DFT results

PET-OMat-S (machine-learned potential) gives the (001) surface of Eu₅Pd₂ (space group C2/c) (11.4 Å thick film) a surface formation energy of 0.6 J/m². N12 predicts that the (110) surface of Y₂PdGa (space group P4/mmm) (4.9 Å thick film) (remark: doubtful: it includes the strain energy of another functional's geometry) has a surface formation energy of 1.2 J/m². DFT (r2SCAN) predicts that the (100) surface of FrLiMgTe₂ (space group I4̄m2) (13.9 Å thick film) has a surface formation energy of 0.4 J/m². PET-OMAD-S (machine-learned potential) predicts that the (001) surface of Ti₂NbGe₆ (space group C222) (6.7 Å thick film) has a surface formation energy of 1.6 J/m². hybrid DFT (HSE06) predicts that the (010) surface of dialuminum tritelluride (space group Cc) (12.7 Å thick film) has a surface formation energy of 0.3 J/m². optB88-vdW gives the (110) surface of ScAuZnAl (space group F4̄3m) (11.4 Å thick film) (remark: doubtful: it includes the strain energy of another functional's geometry) a surface formation energy of 1.1 J/m². DFT (r2SCAN) gives the (010) surface of Nb5Cr (space group Cmmm) (20.0 Å film) a surface formation energy of 2.2 J/m². DFT (r2SCAN) predicts that the (100) surface of perovskite zinc metagermanate (space group Pnma) (7.6 Å thick film) has a surface formation energy of 1.2 J/m².